## PtNi3Co2Sc6 [I4mm]
PET-OMat-S (machine-learned potential) results
bulk modulus B0: 112 GPa

## GaYSr [I4/mmm]
GGA-PBEsol results
bulk modulus B0: 35 GPa

## MoNbSi [P-62m]
PET-OMAD-S (machine-learned potential) results
bulk modulus B0: 203 GPa

## Ca2Sr2BaO5 [C2/m]
SevenNet-0 (machine-learned potential) results
bulk modulus B0: 82 GPa

## Re2WTaP4 [Fmm2]
PET-OMat-S (machine-learned potential) results
bulk modulus B0: 215 GPa

## Cu3PtSr2 [R-3m]
GGA-PBEsol results
bulk modulus B0: 78 GPa

## Hf2S3Se [C2/m]
rVV10 results
bulk modulus B0: 36 GPa

## Al3AgIrMo3 [P3m1]
GGA-PBEsol results
bulk modulus B0: 165 GPa

## ZrSc2O [Cmmm]
SevenNet-0 (machine-learned potential) results
remark: doubtful: it relaxed to a cell whose proportions differ from the given one's by over 8%
bulk modulus B0: 141 GPa

## NbAgKRbO4 [I-4]
GGA-PBEsol results
bulk modulus B0: 45 GPa

## Al2AsSb [R3m]
MACE-MPA-0 (machine-learned potential) results
bulk modulus B0: 61 GPa

## BaBi2O6 [P-31m]
SevenNet-0 (machine-learned potential) results
bulk modulus B0: 57 GPa

## BaZnGa3 [I4mm]
HSE results
bulk modulus B0: 49 GPa

## ThNa2Br3Cl3 [P31m]
rVV10 results
bulk modulus B0: 14 GPa

## GaCd2KSe4 [I-4]
GGA-PBEsol results
bulk modulus B0: 42 GPa

## MoNbZrP3 [R3]
PET-MAD-S 1.6 (machine-learned potential) results
bulk modulus B0: 156 GPa

## MgGePN [I2_12_12_1]
LDA results
bulk modulus B0: 95 GPa

## Zn4BeSSe4 [R3m]
PET-OMat-S (machine-learned potential) results
bulk modulus B0: 61 GPa

## PbGe5C2 [Pmm2]
GGA-PBEsol results
bulk modulus B0: 85 GPa

## Cs2SeN2 [R-3m]
AM05 results
bulk modulus B0: 14 GPa

## Ag3ScY2 [P4/mmm]
GGA-PBEsol results
bulk modulus B0: 80 GPa

## TiZr2Al [I4/mmm]
GGA-PBEsol results
bulk modulus B0: 108 GPa

## rubidium hexafluorotantalate(V) (RbTaF6) [Fm-3m]
LDA results
bulk modulus B0: 23 GPa

## ScLuAsTe [R3m]
PET-OMat-S (machine-learned potential) results
bulk modulus B0: 71 GPa